Simulation summary

HSE06 on r2SCAN geometries predicts that an In atom (with a share of the trapped electrons; neighbours O at 2.10, 2.12 and 2.19 Å; nearest metal Zn at 2.53 Å; 1.8 Å from the defect) at an O vacancy (charge 0; the missing O was bonded to 2 In and 1 Zn; nearest metals In at 1.8 Å, Zn at 2.1 Å, In at 2.5 Å, Ga at 3.1 Å and Ga at 3.6 Å) in reduced-density amorphous InGaZnO$_{4}$ (ρ = 5.24 g cm⁻³) (remark: such values missed their lab check, which had only other elements; a learned potential made the glass) has a ¹¹⁵In NMR quadrupolar coupling parameter C_Q of 354 MHz and a quadrupolar asymmetry of 0.89.